r2SCAN+SOC gives Ni3PtBa2 (R-3m) (+2% uniaxial deformation along [0001]) a density of states within about 0.2 eV of the Fermi level of 0.497 states/eV per atom, an energy relative to the unstrained cell of 1.712 meV/atom and a uniaxial stress, positive in tension of 1.427 GPa.